r2SCAN gives Sn₅GeSi₃C₃ in Cm, #8 a minimum first-shell coordination distance d_min of Si of 2.325 Å and a longest Si–neighbour distance in the first coordination sphere of 2.614 Å. r2SCAN predicts that α-strontium metasilicate in C2/c, #15 has a minimum first-shell coordination distance d_min of Si of 1.591 Å and a longest Si–neighbour distance in the first coordination sphere of 1.672 Å.